First-principles data

compound	space group	system	theory	remark	result
Ba2ScInS5	Cmc2_1	at 300 K	r2SCAN+rVV10	-	frequency below which heat is carried (50%) 39 cm-1; frequency below which heat is carried (90%) 113 cm-1
HfZrO4	P21	at 600 K	DFT-r2SCAN	-	lattice thermal conductivity (a) 4.4 W/(m K); lattice thermal conductivity (b) 5.1 W/(m K); lattice thermal conductivity (c) 4.1 W/(m K)
C15 NbCo2	Fd-3m	Nb(3d) photoemission peak, reference: niobium, in space group 229	DFT-r2SCAN	-	binding energy from the Fermi level 202.86 eV; binding energy shift 0.56 eV; initial state part of the shift 0.63 eV; screening part of the shift -0.07 eV
SrZnOSe	Cmc2_1	-	DFT-r2SCAN	signs depend on the cell's orientation	piezoelectric strain coefficient (d15) -14.4 pC/N; piezoelectric strain coefficient (d24) -13.2 pC/N; piezoelectric strain coefficient (d31) 0.8 pC/N; piezoelectric strain coefficient (d32) -3.7 pC/N; piezoelectric strain coefficient (d33) 0.7 pC/N